Computed values

1. amorphous In-Ga-Zn oxide (In:Ga:Zn = 2:1:3), O atom (of those within 4 Å) whose 1s level changes most at an O vacancy (charge 0): HSE06 on r2SCAN geometries (remark: such values missed their lab check; a learned potential made the glass; some sites may ionize in a larger cell; some sites include a lasting rearrangement of the glass) average absolute quadrupolar coupling constant C_Q of O-17, 5 sites bonded to 1 In, 1 Ga and 2 Zn 2.49 MHz